Computed values

When a complex of silicon-site arsenic and silicon-site germanium (As_Si–Ge_Si) in low quartz (silicon(IV) oxide) (charge +1) is calculated with r2SCAN (remark: such values missed their lab check), the initial-state O 1s binding-energy shift from the perfect crystal (one atom 0.7 Å from the defect's centre) is 2.63 eV, the initial-state O 1s binding-energy shift from the perfect crystal (one atom 2.3 Å from the defect's centre, the lower in value of 2 sorts there) is 1.26 eV, the initial-state O 1s binding-energy shift from the perfect crystal (one atom 2.3 Å from the defect's centre, the higher in value of 2 sorts there) is 2.50 eV, the initial-state O 1s binding-energy shift from the perfect crystal (one atom 2.7 Å from the defect's centre, the lower in value of 2 sorts there) is 1.18 eV, the initial-state O 1s binding-energy shift from the perfect crystal (one atom 2.7 Å from the defect's centre, the higher in value of 2 sorts there) is 2.49 eV and the initial-state O 1s binding-energy shift from the perfect crystal (one atom 2.9 Å from the defect's centre, the lower in value of 2 sorts there) is 1.16 eV. We ran rev-vdW-DF2 on an ordered monolayer of the phosphonic acid C11H23O3P (R-PO(OH)2 → RPO3H* + ½ H2, R = undec-10-enyl) on bare Mo(110) (4.09 molecules per nm², 2 per cell) (remark: this kind of calculation missed its lab check) and found that its monolayer thickness (from the uncoated surface's top atom to the molecules', not counting H) is 13.4 Å. We ran RPBE//rev-vdW-DF2 on AlH2I adsorbed on Al-terminated Al3Ti(110) (remark: the same calculation in rev-vdW-DF2 missed its lab check on binding energies) and found that its harmonic free energy of adsorption at 10 Pa (200 °C) is -0.15 eV, its harmonic free energy of adsorption at 10 Pa (300 °C) is 0.12 eV and its harmonic free energy of adsorption at 10 Pa (400 °C) is 0.39 eV. We ran r2SCAN on interstitial Cu in zinc-blende AlP (space group F-43m) (charge +1) and found that its distance from Cu to P (the 4 nearest P) is 2.39 Å, its stretching force constant between Cu and P (the 4 nearest P) is 2.6 eV/Å², its distance from Cu to Al (the 6 nearest Al) is 2.80 Å and its stretching force constant between Cu and Al (the 6 nearest Al) is 0.9 eV/Å². When the gas-phase dissociative electron attachment e⁻ + AlH2Ph → AlHPh⁻ + H is calculated with B2GP-PLYP-D3(BJ)//ωB97X-D3(BJ) (remark: not checked against measurements), the thermochemical threshold energy at 0 K is 2.44 eV. When an O atom (bonded to 3 In and 1 Zn; 2.43 Å from the defect) at an O vacancy (charge +2; the missing O was bonded to 3 In and 1 Zn; nearest metals In at 2.2 Å, In at 2.6 Å, Zn at 2.7 Å, In at 2.7 Å and In at 3.3 Å) in amorphous In-Ga-Zn-O (In:Ga:Zn = 2:1:1) is calculated with LAK on r2SCAN geometries (remark: such values missed their lab check; a learned potential made the glass; includes a lasting rearrangement of the glass), the quadrupole coupling C_Q of ¹⁷O is 2.65 MHz. We ran ωB97M-V//r2SCAN+rVV10 on the reaction In(CH3)3(g) → In(CH3)2* + CH3* (dissociative adsorption; In(CH3)2 goes to the As atom and CH3 to the Ga atom) at two top atoms that surface each other across a trough (bare Ga and bare As) on clean GaAs (110) facet (1.35 nm² cell) (remark: not checked against measurements) and found that its reaction energy (from the separated reactants to the product) is -1.45 eV. When the gas-phase reaction VCl3(NEt2) → VCl3 + NEt2 is calculated with ωB97M-V//PBE0-D3(BJ) (remark: not checked against measurements; unsure, as CCSD(T) disagrees), the bond dissociation enthalpy at 298 K is 245.6 kJ/mol, the Gibbs energy of reaction at 298 K and 1 bar is 190 kJ/mol, the Gibbs energy of reaction at 500 K and 1 bar is 151 kJ/mol and the Gibbs energy of reaction at 700 K and 1 bar is 114 kJ/mol. We ran B2GP-PLYP-D3(BJ)//ωB97X-D3(BJ) on the gas-phase dissociative electron attachment e⁻ + SiF2ClI → SiFClI + F⁻ (remark: not checked against measurements) and found that its thermochemical threshold energy at 0 K is 3.17 eV. We ran rev-vdW-DF2 on r2SCAN+rVV10 geometries on the reaction Si-O + NH3 → Si-NH2 + H-O of one molecule with one Si-O bond in amorphous Al2SiO5 (at one 1.61 Å bond picked as typical, with the attacked Si bonded to 4 O, and the leaving O to 1 Si and 1 Al at an angle of 150° to the bond) (remark: the same calculation in r2SCAN+rVV10 missed its lab check on reaction energies; a learned potential made the glass; other bonds change too; the search is unsure in glasses with a metal; the attacked bond doesn't fully break) and found that its reaction energy (from the free gas and the empty glass, negative if favourable) is 1.59 eV. We ran r2SCAN+rVV10 on rescaled rev-vdW-DF2 geometries on substitutional Ru at a lattice site 2.2 Å below the stepped Ir(211) surface (remark: the same calculation in rev-vdW-DF2 missed its lab check on pure metals) and found that its substitution energy (Ru taken from solid Ru, Ir returned to solid Ir) is -0.23 eV and its segregation energy (from the like site 4.6 Å deep, negative if this site is favored) is -0.05 eV. We ran r2SCAN+rVV10 on CaTiO3 in its perovskite form ((001) film at +2% biaxial strain, space group Pmn21) (remark: not checked against measurements) and found that its effective coordination number of Ti is 5.6, its largest displacement of Ti from its ideal site is 0.14 Å and its largest displacement of O from its ideal site is 0.45 Å.